Simulation summary

YMgAl4 (F-43m), on the lattice of CaMgAl4 | PBEsol | average nearest-neighbor distance 2.919 angstrom | ⟨d⟩ from the Y site to its 16 NNs 3.273 angstrom
Fe$_7$Mn$_3$ (P3m1, no. 156), +2.25% shear strain between [0001] and [11-20] | r²SCAN | average nearest-neighbor distance 2.368 angstrom | smallest first-neighbour distance of manganese 2.374 angstrom | longest center-to-vertex distance in the Mn coordination polyhedron 2.496 angstrom
Ga$_4$As$_3$Bi (P$\bar{4}$3m, no. 215), +1.5% shear strain between [001] and [110] | PBEsol | average nearest-neighbor distance 2.513 angstrom
SrO$_2$ (Pnma, no. 62), +1.5% biaxial strain in the (010) plane, other dimensions held | PBEsol | average nearest-neighbor distance 1.835 angstrom | smallest first-neighbour distance of strontium 2.525 angstrom | longest center-to-vertex distance in the Sr coordination polyhedron 2.549 angstrom
hexagonal InGaO$_3$ (P6$_3$/mmc, no. 194), +3.38% shear strain between [11-20] and [0001] | HSE06 | average nearest-neighbor distance 1.987 angstrom | smallest first-neighbour distance of gallium 1.917 angstrom | longest center-to-vertex distance in the Ga coordination polyhedron 1.965 angstrom
Mo$_3$S$_4$Se$_2$ (Cm, no. 8), +3% biaxial strain in the (001) plane, other dimensions held | HSE06+D3 | average nearest-neighbor distance 2.416 angstrom | smallest first-neighbour distance of molybdenum 2.379 angstrom | longest center-to-vertex distance in the Mo coordination polyhedron 2.520 angstrom
ordered NiZr$_{0.625}$Ti$_{0.375}$ (I4/mmm, no. 139), +2.25% shear strain between [100] and [001] | r²SCAN | average nearest-neighbor distance 2.632 angstrom | smallest first-neighbour distance of zirconium 2.582 angstrom | longest center-to-vertex distance in the Zr coordination polyhedron 3.155 angstrom
LiTiPtGa (F$\bar{4}$3m, no. 216), on the lattice of LiZrPtGa | HSE06 | average nearest-neighbor distance 2.727 angstrom | ⟨d⟩ from the Ti site to its 8 NNs 2.727 angstrom
AsSCl (P$\bar{1}$, no. 2), on the lattice of AsSBr | rVV10 | average nearest-neighbor distance 2.412 angstrom | ⟨d⟩ from the Cl site to its 3 NNs 2.850 angstrom
WPdNi$_2$Ge$_2$ (P4mm, no. 99), +1.12% shear strain between [110] and [001] | r²SCAN | average nearest-neighbor distance 2.419 angstrom | smallest first-neighbour distance of nickel 2.368 angstrom | longest center-to-vertex distance in the Ni coordination polyhedron 2.875 angstrom
VOCl, 2D sheet, +2.4% biaxial strain in its plane | r²SCAN | average nearest-neighbor distance 2.125 angstrom | height difference Δz between the highest and lowest atoms 5.104 angstrom | smallest first-neighbour distance of chlorine 2.389 angstrom | longest center-to-vertex distance in the Cl coordination polyhedron 2.389 angstrom
VFe$_2$Ni$_3$ (P4/mmm, no. 123), +2.4% biaxial strain in the (001) plane, other dimensions held | PBEsol | average nearest-neighbor distance 2.518 angstrom | smallest first-neighbour distance of nickel 2.510 angstrom | longest center-to-vertex distance in the Ni coordination polyhedron 2.567 angstrom
Y$_3$Ni$_2$MnAl$_3$ (P$\bar{6}$2m, no. 189), -2.25% biaxial strain in the (0001) plane, other dimensions held | PBEsol | average nearest-neighbor distance 2.656 angstrom | smallest first-neighbour distance of manganese 2.555 angstrom | longest center-to-vertex distance in the Mn coordination polyhedron 2.833 angstrom
RbSbSeTe (R3m), on the lattice of KSbSeTe | HSE06 | average nearest-neighbor distance 3.043 angstrom | ⟨d⟩ from the Rb site to its 6 NNs 3.461 angstrom
In$_2$Al$_2$STe$_3$ (P3m1, no. 156), on the lattice of In2Ga2STe3 | r2SCAN+D3(BJ) | average nearest-neighbor distance 2.645 angstrom | ⟨d⟩ from the Al site to its 4 NNs 2.640 angstrom
NbAlF3 (Pm-3m), on the lattice of NbInF3 | r²SCAN | average nearest-neighbor distance 2.324 angstrom | ⟨d⟩ from the Al site to its 12 NNs 3.036 angstrom
LuInSn2 (P4/nmm), +1.5% shear strain between [110] and [001] | r²SCAN | average nearest-neighbor distance 3.114 angstrom | smallest first-neighbour distance of tin 3.111 angstrom | longest center-to-vertex distance in the Sn coordination polyhedron 3.494 angstrom
WCrPd$_6$ (Pmm2, no. 25), on the lattice of WCrNi6 | r²SCAN | average nearest-neighbor distance 2.483 angstrom | ⟨d⟩ from the Pd site to its 12 NNs 2.519 angstrom
Al4SnSb2Se (I-42m), on the lattice of Ga4SnSb2Se | r²SCAN | average nearest-neighbor distance 2.598 angstrom | ⟨d⟩ from the Al site to its 4 NNs 2.627 angstrom
Sr$_2$Rh$_4$NiBi$_3$ (P$\bar{4}$m2, no. 115), on the lattice of Sr2Rh4NiSb3 | PBEsol | average nearest-neighbor distance 2.718 angstrom | average distance from the Bi site to the atoms in its nearest-neighbour shell 2.596 angstrom
Rb$_2$TiWN$_4$ (I$\bar{4}$, no. 82), on the lattice of K2TiWN4 | r²SCAN | average nearest-neighbor distance 2.120 angstrom | ⟨d⟩ from the Rb site to its 4 NNs 2.926 angstrom
CuCo$_5$ (Cmmm, no. 65), +2.25% biaxial strain in the (100) plane, other dimensions held | r²SCAN | average nearest-neighbor distance 2.472 angstrom | smallest first-neighbour distance of cobalt 2.436 angstrom | longest center-to-vertex distance in the Co coordination polyhedron 2.584 angstrom
thortveitite-type In2Ge2O7 (C2/m) | HSE06 (remark: doubtful: two programs disagree under PBEsol) | average nearest-neighbor distance 1.811 angstrom | smallest first-neighbour distance of oxygen 1.721 angstrom | longest center-to-vertex distance in the O coordination polyhedron 1.752 angstrom
ZnWO4 (P2/c), +2% biaxial strain in the (010) plane, other dimensions held | HSE06 | average nearest-neighbor distance 1.882 angstrom | smallest first-neighbour distance of oxygen 1.791 angstrom | longest center-to-vertex distance in the O coordination polyhedron 2.144 angstrom
Pt$_2$Ga (P6$_3$/mmc, no. 194), on the lattice of Pt2Al | r²SCAN | average nearest-neighbor distance 2.576 angstrom | ⟨d⟩ from the Ga site to its 11 NNs 2.729 angstrom
Sr$_4$ZnCdSn$_4$O$_2$S$_{12}$ (P$\bar{4}$, no. 81), on the lattice of Sr4ZnCdGe4O2S12 | HSE06 | average nearest-neighbor distance 2.316 angstrom | average distance from the Sn site to the atoms in its nearest-neighbour shell 2.014 angstrom
Al$_4$InGaP$_4$As$_2$ (Cm, no. 8), +4.5% uniaxial strain along [001], other dimensions held | r²SCAN | average nearest-neighbor distance 2.421 angstrom | smallest first-neighbour distance of aluminum 2.371 angstrom | longest center-to-vertex distance in the Al coordination polyhedron 2.551 angstrom
MnCoNi14 (Amm2), -3.6% uniaxial strain along [010], other dimensions held | r²SCAN | average nearest-neighbor distance 2.382 angstrom | smallest first-neighbour distance of cobalt 2.383 angstrom | longest center-to-vertex distance in the Co coordination polyhedron 2.477 angstrom
BaZrO$_3$ (I4/mcm, no. 140), +6.75% shear strain between [100] and [001] | PBEsol | average nearest-neighbor distance 2.238 angstrom | smallest first-neighbour distance of barium 2.804 angstrom | longest center-to-vertex distance in the Ba coordination polyhedron 3.244 angstrom
Hg3Zn5S5Se3 (P3m1), +1% biaxial strain in the (0001) plane, other dimensions held | r²SCAN | average nearest-neighbor distance 2.430 angstrom | smallest first-neighbour distance of zinc 2.330 angstrom | longest center-to-vertex distance in the Zn coordination polyhedron 2.475 angstrom
Pt$_2$NiPdSe$_8$ (P$\bar{1}$, no. 2), on the lattice of Pt2NiPdS8 | r2SCAN+rVV10 | average nearest-neighbor distance 2.399 angstrom | ⟨d⟩ from the Se site to its 3 NNs 2.439 angstrom
Ga3AlNSb3 (R3m), on the lattice of Ga3AlNAs3 | r²SCAN | average nearest-neighbor distance 2.262 angstrom | ⟨d⟩ from the Sb site to its 4 NNs 2.439 angstrom